Simulation summary

At the DFT (r2SCAN) level, the (100) surface of Y2GaSi2 [Immm] (8.0 Å film) shows a calculated band gap of 0.00 eV. At the hybrid DFT (HSE06) level, the (010) surface of WSi3C4 [Cm] (7.7 Å film) shows a calculated band gap of 0.00 eV.